| Formula | Space group | Case | Method | Result |
|---|---|---|---|---|
| Pb2ZrTiO6 | I4mm | +0.75% biaxial strain in the (001) plane | DFT (PBEsol) | V/N 13.4 Å³ per atom |
| WMoN2 | Imm2 | - | r2SCAN meta-GGA | cell length a 2.863 Å; unit cell dimension b 5.739 Å; unit-cell parameter c 4.960 Å; D_calc 12.54 g cm⁻³; mean nearest-neighbour (NN) spacing 2.166 Å; shortest Mo–neighbor distance in the first coordination shell 2.166 Å |